{"formula": "skutterudite CeRu4As12", "xc": "DFT-r2SCAN", "root-mean-square displacement of Ce along one axis at 0 K [Å]": 0.043, "root-mean-square displacement of Ru along one axis at 0 K [Å]": 0.031, "root-mean-square displacement of As along one axis at 0 K [Å]": 0.036}
{"formula": "ZnTa2O6", "sg": "Imm2", "case": "at 300 K", "xc": "DFT-r2SCAN", "frequency at 50% cumulative lattice thermal conductivity for 100 nm grains [cm^-1]": 85, "frequency at 90% cumulative lattice thermal conductivity for 100 nm grains [cm^-1]": 271}
{"formula": "KCaF3", "sg": "Pnma", "case": "holes", "xc": "r2SCAN with spin–orbit coupling", "remark": "The holes are so heavy that they may hop rather than move in bands, which the calculation assumes", "thermoelectric power at room temperature and a carrier density of 1e+18 cm⁻³ [μV/K]": 876, "thermoelectric power at room temperature and a carrier density of 1e+19 cm⁻³ [μV/K]": 677, "thermoelectric power at room temperature and a carrier density of 1e+20 cm⁻³ [μV/K]": 479, "thermoelectric power at room temperature and a carrier density of 1e+21 cm⁻³ [μV/K]": 281}
{"formula": "hexagonal SrIn2P2", "sg": "P6_3/mmc", "xc": "r2SCAN and r2SCAN+rVV10", "clamped-ion dielectric permittivity ε(∞)": 9.97, "lattice contribution to the static dielectric constant": 5.75, "refr. index": 3.16, "birefringence magnitude": 0.121, "normal-incidence reflectance below the band gap": 0.269, "electronic dipole polarizability [Å³ per formula unit]": 23.3}
{"formula": "monoclinic InAl3N4", "sg": "Cm", "xc": "DFT-r2SCAN", "remark": "signs depend on the cell's orientation", "piezo constant e11 [C m⁻²]": 0.46, "piezo constant e12 [C m⁻²]": -0.37, "piezo constant e13 [C m⁻²]": -0.11, "piezo constant e15 [C m⁻²]": 0.80, "piezo constant e24 [C m⁻²]": -0.45, "piezo constant e26 [C m⁻²]": -0.19}
{"formula": "rock salt zirconium carbide", "sg": "Fm-3m", "xc": "DFT-r2SCAN", "mean Zr on-site force constant [N/m]": 274, "mean C on-site force constant [N/m]": 201}
{"formula": "1T-zirconium ditelluride", "sg": "P-3m1", "case": "electrons", "xc": "HSE06 with spin–orbit coupling", "highest power factor normalised by the relaxation time at room temperature [×10¹⁰ W/(m K² s)]": 6.9, "highest power factor normalised by the relaxation time at 600 K [×10¹⁰ W/(m K² s)]": 20, "highest power factor normalised by the relaxation time at 900 K [×10¹⁰ W/(m K² s)]": 34}
{"formula": "orthorhombic Ca2ZnO3", "sg": "Cmc2_1", "case": "for T = 300 K", "xc": "DFT-r2SCAN", "median group velocity vg of the heat carriers in the most thermally resistive direction [km/s]": 2.3, "median relaxation time τ of the heat carriers in the most thermally resistive direction [ps]": 8.9}